{"compound": "H2_ads on ruthenium (10-15)", "method": "rev-vdW-DF2", "shortest adsorbate-to-substrate H–Ru bond distance [Å]": 1.77, "adsorbate H–H bond length [Å]": 0.90}